First-principles data

compound & symmetry & system & functional & remark & result \\
\hline
silver antimony telluride (AgSbTe$_{2}$) & P4/mmm & structure optimized with r2SCAN & r²SCAN + SOC + Boltzmann transport with a constant mean free path & the same calculation in r2SCAN missed its lab check; without dispersion, so weakly bound layers or chains may lie too far apart; the lattice has imaginary phonons at 295 K in one or more functionals; the mean Hall coefficient's sign depends on the scattering that is assumed; may not be converged & ordinary weak-field Hall coefficient at 295 K (negative if electron-like) (field along a) 0.933 ×10⁻¹⁰ m³/C; ordinary weak-field Hall coefficient at 295 K (negative if electron-like) (field along c) 1.14 ×10⁻¹⁰ m³/C; ordinary weak-field Hall coefficient at 295 K (negative if electron-like) (averaged over directions) 1.00 ×10⁻¹⁰ m³/C \\
B20 AuBe & - & structure optimized with r2SCAN & LAK + Boltzmann transport with a constant relaxation time & the same calculation in r2SCAN missed its lab check on Hall coefficients for a constant mean free path; the mean Hall coefficient's sign depends on the scattering that is assumed & ordinary weak-field Hall coefficient at 295 K (negative if electron-like) -0.208 ×10⁻¹⁰ m³/C \\
D019 Mg$_{3}$Sn & - & structure optimized with r2SCAN & r²SCAN + SOC + Boltzmann transport with a constant mean free path & the same calculation in r2SCAN missed its lab check; a component's sign depends on the scattering that is assumed & ordinary weak-field Hall coefficient at 295 K (negative if electron-like) (field along a) -2.26 ×10⁻¹⁰ m³/C; ordinary weak-field Hall coefficient at 295 K (negative if electron-like) (field along c) -0.867 ×10⁻¹⁰ m³/C; ordinary weak-field Hall coefficient at 295 K (negative if electron-like) (averaged over directions) -1.79 ×10⁻¹⁰ m³/C \\
KHgAs & P63/mmc & r2SCAN structure & LAK + Boltzmann transport with a constant mean free path & the same calculation in r2SCAN missed its lab check; without dispersion, so weakly bound layers or chains may lie too far apart; its Fermi surface is small, so slight doping could change this greatly; it has a gap, or nearly one, in some functional, so may be no metal; the mean Hall coefficient's sign depends on the scattering that is assumed; may not be converged; so anisotropic that a polycrystal's value can lie far from the mean & ordinary weak-field Hall coefficient at 295 K (negative if electron-like) (field along a) 559 ×10⁻¹⁰ m³/C; ordinary weak-field Hall coefficient at 295 K (negative if electron-like) (field along c) -568 ×10⁻¹⁰ m³/C; ordinary weak-field Hall coefficient at 295 K (negative if electron-like) (averaged over directions) 183 ×10⁻¹⁰ m³/C \\
SrZn$_{11}$ & I4$_{1}$/amd & structure optimized with r2SCAN & HSE06 + Boltzmann transport with a constant relaxation time & the same calculation in r2SCAN missed its lab check on Hall coefficients for a constant mean free path; the mean Hall coefficient's sign depends on the scattering that is assumed & ordinary weak-field Hall coefficient at 295 K (negative if electron-like) (field along a) -1.51 ×10⁻¹⁰ m³/C; ordinary weak-field Hall coefficient at 295 K (negative if electron-like) (field along c) -0.898 ×10⁻¹⁰ m³/C; ordinary weak-field Hall coefficient at 295 K (negative if electron-like) (averaged over directions) -1.31 ×10⁻¹⁰ m³/C \\
Ca$_{2}$Cu & Pnma & geometry optimized at the r²SCAN level, axis convention b < a < c & HSE06 + Boltzmann transport with a constant relaxation time & the same calculation in r2SCAN missed its lab check on Hall coefficients for a constant mean free path; without dispersion, so weakly bound layers or chains may lie too far apart & ordinary weak-field Hall coefficient at 295 K (negative if electron-like) (field along a) -1.65 ×10⁻¹⁰ m³/C; ordinary weak-field Hall coefficient at 295 K (negative if electron-like) (field along b) 0.864 ×10⁻¹⁰ m³/C; ordinary weak-field Hall coefficient at 295 K (negative if electron-like) (field along c) -0.400 ×10⁻¹⁰ m³/C; ordinary weak-field Hall coefficient at 295 K (negative if electron-like) (averaged over directions) -0.395 ×10⁻¹⁰ m³/C \\
YNi12B6 & R-3m & r2SCAN structure & HSE06 + Boltzmann transport with a constant relaxation time & the same calculation in r2SCAN missed its lab check on Hall coefficients for a constant mean free path & ordinary weak-field Hall coefficient at 295 K (negative if electron-like) (field along a) -0.184 ×10⁻¹⁰ m³/C; ordinary weak-field Hall coefficient at 295 K (negative if electron-like) (field along c) 0.735 ×10⁻¹⁰ m³/C; ordinary weak-field Hall coefficient at 295 K (negative if electron-like) (averaged over directions) 0.122 ×10⁻¹⁰ m³/C \\
LiAg$_{2}$Al & Fm$\bar{3}$m & structure optimized with r2SCAN & r²SCAN + SOC + Boltzmann transport with a constant mean free path & the same calculation in r2SCAN missed its lab check & ordinary weak-field Hall coefficient at 295 K (negative if electron-like) 0.592 ×10⁻¹⁰ m³/C \\